Computed values

amorphous InGaZnO4 with a low mass density of 4.75 g cm⁻³, O atom (neighbours Ga at 1.87 Å (which has 3 O), Zn at 1.93 Å (4 O), In at 2.19 Å (5 O), In at 2.63 Å (4 O); 2.85 Å from the defect) at an O vacancy (charge +1; the missing O was bonded to 2 In and 1 Ga; nearest metals Ga at 1.8 Å, In at 2.1 Å, Zn at 3.3 Å, In at 3.5 Å and In at 3.7 Å) by r2SCAN (remark: a learned potential made the glass; this form is never the stable one in HSE06) => s contribution to the local spin moment in the PAW sphere 0.010 electrons, p contribution to the atom's net spin in its projector augmented-wave (PAW) sphere 0.087 electrons
amorphous phase of In-Ga-Zn-O with 5:1:6 cation stoichiometry, Ga atom (neighbours O at 1.80, 1.82 and 1.86 Å; nearest metal Zn at 3.03 Å; 1.72 Å from the defect) with the most spin in its sphere at an O vacancy (charge +1; the missing O was bonded to 1 In, 1 Ga and 2 Zn; nearest metals Ga at 1.7 Å, Zn at 1.8 Å, Zn at 2.0 Å, In at 2.6 Å and Zn at 3.3 Å) by HSE06 on r2SCAN geometries (remark: a learned potential made the glass; this form is never the stable one in HSE06) => s contribution to the local spin moment in the PAW sphere 0.033 electrons, p contribution to the atom's net spin in its projector augmented-wave (PAW) sphere 0.066 electrons, d-projected spin population within the atomic PAW sphere 0.015 electrons
amorphous In-Ga-Zn oxide (In:Ga:Zn = 1:4:1), Ga atom (neighbours O at 1.85, 1.89 and 1.89 Å; nearest metal Ga at 2.96 Å; 1.71 Å from the defect) with the most spin in its sphere at an O vacancy (charge +1; the missing O was bonded to 1 In and 2 Ga; nearest metals Ga at 1.7 Å, In at 2.2 Å, Ga at 2.7 Å, In at 3.4 Å and Ga at 3.4 Å) by r2SCAN (remark: a learned potential made the glass; this form is never the stable one in HSE06) => s contribution to the local spin moment in the PAW sphere 0.122 electrons, p contribution to the atom's net spin in its projector augmented-wave (PAW) sphere 0.092 electrons, d-projected spin population within the atomic PAW sphere 0.009 electrons
amorphous form of Ga2O3, Ga atom (neighbours O at 1.89, 1.90, 2.00, 2.01 and 2.06 Å; nearest metal Ga at 2.96 Å; 2.02 Å from the defect) at an O vacancy (charge +1; the missing O was bonded to 3 Ga; nearest metals Ga at 1.7 Å, Ga at 1.9 Å, Ga at 2.0 Å, Ga at 3.1 Å and Ga at 3.4 Å) by LAK on r2SCAN geometries (remark: a learned potential made the glass; this form is never the stable one in HSE06) => s contribution to the local spin moment in the PAW sphere 0.005 electrons, p contribution to the atom's net spin in its projector augmented-wave (PAW) sphere 0.005 electrons, d-projected spin population within the atomic PAW sphere 0.005 electrons
amorphous In-Ga-Zn oxide (In:Ga:Zn = 2:1:3), O atom (neighbours In at 2.05 Å (which has 3 O), In at 2.14 Å (5 O), In at 2.18 Å (6 O); 3.24 Å from the defect) at an O vacancy (charge +1; the missing O was bonded to 2 In and 2 Zn; nearest metals In at 1.9 Å, Zn at 2.1 Å, In at 2.4 Å, Zn at 2.5 Å and Zn at 3.5 Å) by LAK on r2SCAN geometries (remark: a learned potential made the glass; this form is never the stable one in HSE06) => s contribution to the local spin moment in the PAW sphere 0.004 electrons, p contribution to the atom's net spin in its projector augmented-wave (PAW) sphere 0.058 electrons
amorphous In-Ga-Zn oxide (In:Ga:Zn = 2:1:2), O atom (neighbours Ga at 1.88 Å (which has 4 O), Zn at 1.95 Å (3 O), Zn at 2.23 Å (4 O), In at 2.23 Å (6 O); 2.42 Å from the defect) at an O vacancy (charge +1; the missing O was bonded to 2 In and 2 Zn; nearest metals Zn at 1.8 Å, Zn at 1.9 Å, In at 2.2 Å, In at 2.6 Å and Ga at 3.3 Å) by r2SCAN (remark: a learned potential made the glass; it may ionize in a larger cell; this form is never the stable one in HSE06) => s contribution to the local spin moment in the PAW sphere 0.006 electrons, p contribution to the atom's net spin in its projector augmented-wave (PAW) sphere 0.040 electrons
amorphous phase of In-Ga-Zn-O with 1:3:6 cation stoichiometry, Zn atom (neighbours O at 1.88, 1.93 and 2.00 Å; nearest metal Zn at 2.63 Å; 1.56 Å from the defect) at an O vacancy holding one H (charge 0; as H on metal; the missing O was bonded to 1 Ga and 3 Zn; nearest metals Zn at 1.6 Å, Zn at 1.7 Å, Zn at 1.8 Å, Zn at 3.5 Å and Zn at 3.5 Å) by LAK on r2SCAN geometries (remark: a learned potential made the glass; this form is never the stable one in HSE06) => s contribution to the local spin moment in the PAW sphere 0.011 electrons, p contribution to the atom's net spin in its projector augmented-wave (PAW) sphere 0.035 electrons, d-projected spin population within the atomic PAW sphere 0.028 electrons
amorphous phase of In-Ga-Zn-O with 3:1:2 cation stoichiometry, O atom (neighbours Zn at 1.84 Å (which has 3 O), Zn at 1.97 Å (4 O), In at 2.00 Å (4 O); 3.33 Å from the defect) at an O vacancy (charge +1; the missing O was bonded to 1 In, 1 Ga and 2 Zn; nearest metals In at 1.8 Å, Zn at 2.2 Å, Zn at 2.6 Å, Ga at 3.0 Å and Ga at 3.6 Å) by HSE06 on r2SCAN geometries (remark: a learned potential made the glass; this form is never the stable one in HSE06) => s contribution to the local spin moment in the PAW sphere 0.003 electrons, p contribution to the atom's net spin in its projector augmented-wave (PAW) sphere 0.041 electrons
amorphous In-Ga-Zn oxide (In:Ga:Zn = 1:1:2), In atom (neighbours O at 2.09, 2.12, 2.20, 2.28 and 2.40 Å; nearest metal Zn at 3.21 Å; 2.24 Å from the defect) at an O vacancy (charge +1; the missing O was bonded to 2 In and 1 Ga; nearest metals Ga at 1.8 Å, In at 2.2 Å, In at 2.2 Å, Ga at 3.3 Å and Ga at 3.5 Å) by HSE06 on r2SCAN geometries (remark: a learned potential made the glass; it may ionize in a larger cell; this form is never the stable one in HSE06) => s contribution to the local spin moment in the PAW sphere 0.036 electrons, p contribution to the atom's net spin in its projector augmented-wave (PAW) sphere 0.022 electrons, d-projected spin population within the atomic PAW sphere 0.008 electrons
amorphous phase of In-Ga-Zn-O with 1:3:2 cation stoichiometry, O atom (neighbours Ga at 1.95 Å (which has 4 O), Zn at 2.01 Å (4 O), Zn at 2.11 Å (4 O), In at 2.21 Å (6 O); 2.56 Å from the defect) at interstitial H (charge 0; as H on metal; nearest metals Zn at 1.6 Å, Ga at 2.5 Å, Zn at 2.8 Å, Ga at 3.0 Å and In at 3.2 Å) by r2SCAN (remark: a learned potential made the glass; the structure isn't a minimum in HSE06; this form is never the stable one in HSE06) => s contribution to the local spin moment in the PAW sphere 0.007 electrons, p contribution to the atom's net spin in its projector augmented-wave (PAW) sphere 0.127 electrons